- MoWHf₂N₄ (space group C2/m): DFT (r2SCAN) formation energy from the elements -1.0 eV atom⁻¹
- TiZrHf₂S₈ (space group P4̄2m): hybrid DFT (HSE06) calculated lowest direct bandgap 1.535 eV
- La3Mn3Sb4 (space group Fdd2): DFT (PBE) largest atomic spin magnetic moment 3.340 μB
- Sn₂MgSr₂O₇ (space group P4̄2₁m): rigid-ion Morse (force field) lowest optical phonon frequency at Γ (imaginary shown as negative) -113.3 1/cm